DFT results

According to DFT (r2SCAN), interstitial Al in wurtzite gallium nitride (defect charge of +3) has an Al self-force constant along the softest principal axis of 13.3 eV/Å², a middle eigenvalue of the on-site force-constant matrix of Al of 21.8 eV/Å² and an on-site IFC of Al (stiffest axis) of 21.8 eV/Å².

At the DFT (r2SCAN) level, interstitial Al in zinc-blende GeSi (space group F-43m) (ordered model, charge +1) shows a diagonal element of the isotropic on-site force-constant matrix of Al of 7.4 eV/Å².

According to DFT (PBEsol), an Al-on-Ga substitution in cubic gallium phosphide (neutral charge state) has a diagonal element of the isotropic on-site force-constant matrix of Al of 11.1 eV/Å².

According to hybrid DFT (HSE06), an Al-on-Ga substitution in zincblende gallium arsenide (space group F-43m) (neutral charge state) has a diagonal element of the isotropic on-site force-constant matrix of Al of 10.4 eV/Å².